Computed values

one Ar atom on free-standing graphene with a six-atom hole (one ring) whose 6 rim atoms are replaced by N by transition-state theory on HSE06-D3(BJ) on r2SCAN+rVV10 geometries (remark: not checked against measurements; rough, by a factor of ten or more; no tunnelling) -> base-10 logarithm of the membrane-crossing rate per opening in s⁻¹ from the gas phase at 1 bar and 25 °C -5.5, base-10 logarithm of the membrane-crossing rate per opening in s⁻¹ from the gas phase at 1 bar and 400 °C 1.0